- CoPtFeMn [Pmmm]: WC net magnetic moment μ 2.15 μB/atom
- BeHg3O4 [I-42m]: AM05 (remark: doubtful) DOS within ~0.2 eV of EF 0.095 states/eV per atom
- Ta3Se8 [R-3]: DFT-PBEsol average volume per atom 23.3 Å³/atom
- marcasite-type ruthenium diphosphide [Pnnm], +2% uniaxial strain along [100]: MACE-MPA-0+D3(BJ) (machine-learned potential) (remark: without LO-TO splitting) maximum zone-center phonon frequency (no LO-TO splitting) 435 cm⁻¹